First-principles data

Within r2SCAN, S at the O position (SO) in monoclinic HfO2 (P2_1/c, No. 14) (lowest-energy structure taken separately for each charge) (remark: not checked against measurements) is found to have a lowest eigenvalue of the elastic dipole tensor in charge state +2, with the Fermi level at the VBM (positive for lattice expansion) of 4.0 eV, an intermediate principal double-force moment of the defect (elastic dipole, positive = expansive), charge +2, Fermi level at the top of the valence band of 11.1 eV and a maximum eigenvalue of the elastic dipole tensor P_ij for q = +2 and E_F = E_VBM (positive = expansive) of 18.3 eV.

Diffusion of interstitial N in sapphire (Al2O3) (path: the lowest for long-range travel, charge +3) was studied in r2SCAN (remark: depends on the cell's size; a rival form or path lies close; it may have changed its form; not checked against measurements), where its diffusion barrier at -2% equibiaxial strain in the (001) plane equals 3.536 eV.